We ran PET-MAD-S 1.6 (machine-learned potential) on Hf₂AuCuSi₄ (P-4m2) ((110) biaxial strain, ε = +1.6%) and found that its E_strain is 6.214 meV/atom and its direction-averaged in-plane stress σ_ip (positive for tension) is 3.848 GPa.

When NbTi₃O₈ (P2/m) ((010) biaxial strain, ε = +1%) is calculated with r²SCAN, the E_strain is 2.235 meV/atom and the direction-averaged in-plane stress σ_ip (positive for tension) is 3.818 GPa.